DFT results

According to DFT (r2SCAN), Ti3IrN [Imma] has a N(EF) of 0.34 per eV per atom. At the r2SCAN+U+rVV10 level, CdWF6 [C2/m] shows a mh* (11° from a) of 6.5 m₀, a b-axis hole effective mass of 13 m₀ and a hole mass 11° off the ab-plane normal of 24 m₀. According to DFT (r2SCAN), TaRh6Pt2 [C2/m] has a shear modulus G of 138 GPa, a Young's modulus of 355 GPa, a Poisson ratio of 0.29, a volumetric mass density of 15.2 g cm⁻³, an incompressibility K of 278 GPa and a Ranganathan–Ostoja-Starzewski anisotropy index of 0.41. At the DFT (r2SCAN) level, Pt3Cu5 [Cmmm] shows an imaginary part of the interband dielectric function at 3 eV of 12 and an imaginary part of the interband dielectric function at 5 eV of 5.1. According to DFT (r2SCAN), Zr2CSb [R-3m] has a L* of 77, a redness (a*) of -3, a CIELAB yellow-blue coordinate b* of 14 and a CIELAB chroma C* of 14. At the r2SCAN+rVV10 shifted to the HSE06 gap level, C2HCuN4O2 [P2_12_12_1] shows a theoretical absorption onset energy minus bandgap of 0.09 eV, an energy at which direct absorption first reaches 10 per micrometre of 2.12 eV, an optical absorption coefficient for vertical transitions at a wavelength of 589 nm of 8.5 per μm and a limiting efficiency of a 0.5-micrometre-thick solar cell based on the direct absorption spectrum of 21.0 %. At the hybrid DFT (HSE06) level, Ni5Pt7 [Pmmm] shows a theoretical band gap of 0.0 eV. According to DFT (r2SCAN), SmRu4B4 [I41/acd] has an imaginary part of the interband dielectric function at 0.5 eV of 38, an imaginary part of the interband dielectric function at 0.75 eV of 23, an imaginary part of the interband dielectric function at 1 eV of 28, an imaginary part of the interband dielectric function at 1.25 eV of 35, an imaginary part of the interband dielectric function at 1.5 eV of 32 and an imaginary part of the interband dielectric function at 2 eV of 28. According to DFT (r2SCAN), NaCl-type terbium monoselenide has a reflectivity (450 nm) of 20 %, a reflectivity (550 nm) of 65 %, a reflectivity (633 nm) of 80 % and a reflectivity (650 nm) of 82 %. According to DFT (r2SCAN), RbPrW2O8 [C2/c] has an electron effective mass me* at 5° to [10−1] of 3.2 m₀, an electron effective mass me* at 20° to [101] of 3.6 m₀ and an electron mass parallel to the b-axis of 9.2 m₀. According to DFT (r2SCAN), MgGa3Al2 [Cmmm] has a Ga 4s orbital occupancy per atom of 1.3, an EF-referenced center of mass of the occupied Ga 4s partial DOS of -5.77 eV, a Ga 4p orbital occupancy per atom of 2.2, an EF-referenced center of mass of the occupied Ga 4p partial DOS of -4.01 eV, an Al 3p orbital occupancy per atom of 2.0 and an EF-referenced center of mass of the occupied Al 3p partial DOS of -4.60 eV. According to hybrid DFT (HSE06), C3H3AgN2 [Pbca] has a theoretical band gap of 3.8 eV. At the DFT (r2SCAN) level, Y3AuAl3 [C2/m] shows a total spin magnetic moment with spin-orbit coupling of 0.43 μB per formula unit. According to DFT (r2SCAN), Rb2YPuO4 [P2/m] has a formation energy per atom of -2.8 eV per atom. According to DFT (r2SCAN), Hf2Mn3Ge [R-3m] has an optical dielectric constant (real part, 633 nm) of -1.2 and an ε2 at 633 nm of 22. At the r2SCAN+U shifted to the HSE06 gap level, Mg2MnMoO6 [P1] shows a theoretical absorption onset energy minus bandgap of 0.09 eV, an energy at which direct absorption first reaches 10 per micrometre of 1.53 eV, an optical absorption coefficient for vertical transitions at a wavelength of 589 nm of 7.5 per μm and a limiting efficiency of a 0.5-micrometre-thick solar cell based on the direct absorption spectrum of 30.0 %.